We ran EAM (force field) on rhombohedral Pt<sub>2</sub>NiCu<sub>5</sub> (R3m) and found that its minimum optical phonon frequency ω<sub>min</sub> at the Γ point (imaginary modes negative) is 30.46 cm-1.
When tetragonal Li<sub>2</sub>Cu<sub>2</sub>TiS<sub>4</sub> (I-42m) is calculated with MACE-MPA-0 (machine-learned potential), the minimum optical phonon frequency ω<sub>min</sub> at the Γ point (imaginary modes negative) is 81.09 cm-1.
We ran PET-OMat-S (machine-learned potential) on NbW4 (C2/m) and found that its minimum optical phonon frequency ω<sub>min</sub> at the Γ point (imaginary modes negative) is 127.6 cm-1.
We ran PET-MAD-S 1.6 (machine-learned potential) on tetragonal SrLa<sub>4</sub>Ag<sub>5</sub> (P4/mmm) and found that its minimum optical phonon frequency ω<sub>min</sub> at the Γ point (imaginary modes negative) is 25.09 cm-1.
When cubic Fr<sub>2</sub>ScInCl<sub>6</sub> (Fm-3m) is calculated with PET-MAD-S 1.6 (machine-learned potential), the minimum optical phonon frequency ω<sub>min</sub> at the Γ point (imaginary modes negative) is 25.84 cm-1.
When AuGaTe3 (P-1) is calculated with PET-OMat-S+D3(BJ) (machine-learned potential), the minimum optical phonon frequency ω<sub>min</sub> at the Γ point (imaginary modes negative) is 40.08 cm-1.
When orthorhombic Nb<sub>5</sub>Ru<sub>6</sub>Pt (Immm) is calculated with PET-OMAD-S (machine-learned potential), the minimum optical phonon frequency ω<sub>min</sub> at the Γ point (imaginary modes negative) is 70.24 cm-1.
When monoclinic Ti<sub>2</sub>Mo<sub>6</sub>Al (C2/m) is calculated with EAM (force field), the minimum optical phonon frequency ω<sub>min</sub> at the Γ point (imaginary modes negative) is 139.1 cm-1.